DFT results

[r2SCAN] Zr₂Ge (100) surface (P4/nmm), 9.8 Å slab: WF = 3.62 eV
[r²SCAN+SOC] TaPd₂Zn (110) surface (P4/mmm), 6.0 Å slab: WF = 4.40 eV